Relaxed structures from a DFT study of Sb on Ge's site next to Si on Ge's site in Ge (Fd-3m); at the measured lattice

They can include metastable forms, forms that only their symmetry keeps from distorting, and reference structures, such as a clean host or a free molecule. Many lattices were held, and may come from another functional. Learned potentials proposed many of the starting structures, and made any amorphous part.

A supercell with the defect (214 Ge, 1 Sb and 1 Si atoms, charge +1), relaxed in r2SCAN:
216
Lattice="-16.9712 0.0001 0 -0.0001 16.9732 0 0 0 -16.9735" pbc="T T T"
Ge -16.262 0.712 -16.263
Ge -10.603 0.711 -16.263
Ge -4.953 0.708 -16.266
Ge -13.433 3.532 -16.265
Ge -7.784 3.529 -16.262
Ge -2.126 3.529 -16.262
Ge -16.266 6.347 -16.266
Ge -4.969 6.346 -16.259
Ge -10.605 6.361 -16.265
Ge -13.418 9.194 -16.267
Ge -7.785 9.19 -16.262
Ge -10.602 12.025 -16.263
Ge -4.959 12.023 -16.277
Ge -13.42 14.868 -16.261
Ge -7.781 14.853 -16.266
Ge -2.123 14.858 -16.278
Ge -2.228 9.095 -16.168
Ge -16.168 12.127 -16.173
Ge -12.018 2.123 -14.851
Ge -6.365 2.12 -14.85
Ge -12.014 13.44 -14.851
Ge -6.363 13.442 -14.854
Ge -14.847 16.274 -14.851
Ge -9.191 16.268 -14.851
Ge -3.54 16.265 -14.855
Ge -0.707 2.121 -14.849
Ge -14.844 4.945 -14.847
Ge -9.193 4.948 -14.85
Ge -3.538 4.943 -14.849
Ge -12.014 7.775 -14.847
Ge -6.372 7.777 -14.849
Ge -0.69 7.75 -14.823
Ge -14.822 10.592 -14.825
Ge -9.192 10.609 -14.849
Ge -3.571 10.626 -14.819
Ge -0.725 13.471 -14.821
Ge -13.433 0.709 -13.433
Ge -7.78 0.706 -13.434
Ge -2.123 0.704 -13.438
Ge -16.265 3.532 -13.433
Ge -10.607 3.534 -13.434
Ge -4.955 3.531 -13.432
Ge -2.129 6.348 -13.421
Ge -13.434 6.362 -13.434
Ge -7.783 6.359 -13.432
Ge -16.266 9.194 -13.42
Ge -10.605 9.193 -13.433
Ge -4.969 9.186 -13.418
Ge -13.422 12.028 -13.423
Ge -7.778 12.023 -13.438
Ge -2.122 12.021 -13.42
Ge -16.259 14.868 -13.42
Ge -10.605 14.854 -13.434
Ge -4.952 14.852 -13.436
Ge -14.847 2.122 -12.021
Ge -9.192 2.122 -12.022
Ge -3.537 2.119 -12.023
Ge -12.019 4.949 -12.021
Ge -6.365 4.949 -12.021
Ge -0.705 4.94 -12.012
Ge -14.844 7.775 -12.017
Ge -9.193 7.778 -12.021
Ge -3.538 7.777 -12.016
Ge -12.011 10.607 -12.014
Ge -6.375 10.611 -12.012
Ge -0.707 10.609 -12.008
Ge -14.847 13.44 -12.017
Ge -9.19 13.439 -12.024
Ge -3.54 13.443 -12.017
Ge -12.019 16.268 -12.022
Ge -6.365 16.267 -12.022
Ge -0.709 16.277 -12.013
Ge -16.263 0.711 -10.603
Ge -10.607 0.707 -10.607
Ge -4.952 0.706 -10.607
Ge -13.435 3.535 -10.607
Ge -7.781 3.534 -10.606
Ge -2.126 3.529 -10.601
Ge -16.265 6.361 -10.604
Ge -10.608 6.362 -10.606
Ge -4.955 6.36 -10.603
Ge -13.433 9.193 -10.604
Ge -7.785 9.19 -10.601
Ge -2.126 9.19 -10.601
Ge -16.262 12.025 -10.602
Ge -10.602 12.025 -10.602
Ge -4.954 12.022 -10.604
Ge -13.433 14.854 -10.605
Ge -7.78 14.852 -10.607
Ge -2.123 14.853 -10.605
Ge -12.019 2.123 -9.195
Ge -6.364 2.122 -9.194
Ge -0.707 2.119 -9.191
Ge -14.847 4.949 -9.194
Ge -9.192 4.95 -9.194
Ge -3.537 4.951 -9.191
Ge -12.018 7.778 -9.195
Ge -6.365 7.778 -9.193
Ge -0.707 7.777 -9.193
Ge -14.846 10.61 -9.194
Ge -9.189 10.61 -9.191
Ge -3.538 10.609 -9.194
Ge -12.02 13.44 -9.193
Ge -6.365 13.44 -9.194
Ge -0.707 13.441 -9.194
Ge -14.847 16.269 -9.194
Ge -9.192 16.268 -9.195
Ge -3.537 16.268 -9.195
Ge -13.434 0.707 -7.78
Ge -7.78 0.707 -7.78
Ge -2.125 0.706 -7.778
Ge -16.263 3.531 -7.783
Ge -10.607 3.535 -7.779
Ge -4.952 3.535 -7.778
Ge -13.433 6.361 -7.781
Ge -7.78 6.362 -7.778
Ge -2.124 6.365 -7.776
Ge -16.262 9.191 -7.784
Ge -10.603 9.191 -7.783
Ge -4.953 9.193 -7.78
Ge -13.437 12.023 -7.778
Ge -7.778 12.024 -7.778
Ge -2.125 12.025 -7.783
Ge -16.265 14.854 -7.781
Ge -10.607 14.853 -7.78
Ge -4.954 14.855 -7.782
Ge -14.847 2.122 -6.368
Ge -9.192 2.123 -6.367
Ge -3.537 2.122 -6.367
Ge -12.018 4.95 -6.367
Ge -0.709 4.941 -6.376
Ge -6.365 4.95 -6.366
Ge -14.847 7.778 -6.373
Ge -9.191 7.779 -6.367
Ge -3.54 7.783 -6.364
Ge -12.01 10.612 -6.376
Ge -6.366 10.607 -6.369
Ge -0.705 10.609 -6.379
Ge -14.85 13.444 -6.367
Ge -9.191 13.441 -6.369
Ge -3.538 13.442 -6.373
Ge -12.018 16.269 -6.368
Ge -6.365 16.269 -6.368
Ge -0.704 16.27 -6.369
Ge -16.265 0.709 -4.953
Ge -10.607 0.708 -4.951
Ge -4.954 0.71 -4.953
Ge -13.433 3.533 -4.953
Ge -7.779 3.535 -4.951
Ge -2.123 3.532 -4.952
Ge -16.259 6.348 -4.967
Ge -10.605 6.362 -4.953
Ge -4.952 6.364 -4.951
Ge -13.42 9.189 -4.967
Ge -7.781 9.194 -4.952
Ge -2.122 9.206 -4.958
Ge -16.275 12.025 -4.96
Ge -10.603 12.023 -4.954
Ge -4.96 12.031 -4.959
Ge -13.434 14.854 -4.953
Ge -7.782 14.855 -4.954
Ge -2.13 14.861 -4.96
Ge -0.725 7.748 -3.57
Ge -14.817 10.631 -3.571
Ge -12.02 2.121 -3.539
Ge -6.365 2.122 -3.539
Ge -0.707 2.122 -3.54
Ge -14.847 4.945 -3.539
Ge -3.54 4.945 -3.542
Ge -9.19 4.951 -3.538
Ge -12.014 7.779 -3.539
Ge -6.363 7.782 -3.541
Ge -9.191 10.61 -3.54
Ge -3.541 10.623 -3.544
Ge -12.012 13.445 -3.544
Ge -6.37 13.441 -3.54
Ge -0.719 13.445 -3.543
Ge -14.85 16.268 -3.543
Ge -9.191 16.27 -3.54
Ge -3.538 16.274 -3.54
Ge -16.169 9.101 -2.225
Si -2.208 12.11 -2.209
Ge -13.437 0.706 -2.122
Ge -7.778 0.706 -2.123
Ge -2.125 0.711 -2.124
Ge -16.262 3.53 -2.124
Ge -10.602 3.53 -2.123
Ge -4.954 3.532 -2.121
Ge -2.122 6.348 -2.12
Ge -13.422 6.35 -2.127
Ge -7.778 6.365 -2.121
Ge -10.602 9.191 -2.124
Ge -4.959 9.205 -2.122
Ge -13.418 12.023 -2.122
Ge -7.783 12.025 -2.124
Ge -16.275 14.861 -2.124
Ge -10.603 14.855 -2.122
Ge -4.96 14.86 -2.13
Ge -14.846 2.122 -0.708
Ge -9.189 2.119 -0.709
Ge -3.538 2.121 -0.708
Ge -12.011 4.941 -0.706
Ge -6.375 4.94 -0.71
Ge -0.707 4.936 -0.708
Ge -3.57 7.747 -0.725
Ge -14.822 7.752 -0.691
Ge -9.192 7.777 -0.708
Ge -12.006 10.61 -0.709
Ge -6.377 10.608 -0.707
Sb -0.724 10.622 -0.72
Ge -9.191 13.441 -0.709
Ge -3.542 13.444 -0.722
Ge -14.817 13.472 -0.73
Ge -12.01 16.277 -0.711
Ge -6.367 16.27 -0.706
Ge -0.706 16.28 -0.708
